DFT results

Q: What does GGA-PBEsol give for a vacancy on O's site in monoclinic HfO2 (threefold O site, neutral) (remark: a lower structure may have been missed; this charge state may not be the stable one)?
A: The distance from the vacancy to the nearest Hf atom is 1.98 Å, the radial distance r from the vacancy to the 2nd nearest of its neighbouring Hf atoms is 2.02 Å, the distance of the 3rd closest hafnium atom from the vacancy center is 2.13 Å, the distance from the vacancy to the nearest O atom is 2.46 Å and the radial distance r from the vacancy to the 2nd nearest of its neighbouring O atoms is 2.52 Å.